DFT results

Within vdW-DF3-opt2, ordered In0.2Ga0.2Al0.6N (R3m, no. 160) is found to have a theoretical band gap of 1.26 eV.

Within HSE06 hybrid DFT, indium vanadate (Pnc2, no. 30) is found to have a theoretical band gap of 3.69 eV.

Ag2 S2 Se2 Si1 Zn1 (Fmm2, no. 42) was studied in DFT (PBEsol), where its volume equals 21.8 Å³ per atom.

Within r2SCAN meta-GGA, hafnon (hafnium orthosilicate) (under biaxial strain of +3% in the (001) plane) is found to have a strain normal to the (001) plane of -1.652 %.